Simulation summary

With r2SCAN+rVV10, we obtain for the InSn₃Sb (015) surface (Imma) an electron work function of 4.28 eV.

Calculations on the Ti₃BO (010) surface (Cmcm) with DFT-PBEsol yield an electron work function of 3.95 eV.

Calculations on the (211) surface of KHgSn (C2/m) with r2SCAN+rVV10 yield an electron work function of 3.32 eV.

With DFT (r2SCAN), we obtain for the (112) surface of CuRh(SO4)2 (C2/m) an electron work function of 6.79 eV.

Calculations on the (210) surface of MnGe (P213) with DFT-PBEsol yield an electron work function of 4.65 eV.

Calculations on the InSn₂As (111) surface (Pmmn) with r2SCAN+rVV10 yield an electron work function of 4.10 eV.

With DFT (r2SCAN), we obtain for the YAl₂Si₂ (01-13) surface (P-3m1) an electron work function of 4.19 eV.

Calculations on the Ta₃BN (130) surface (Cmcm) with DFT (r2SCAN) yield an electron work function of 4.06 eV.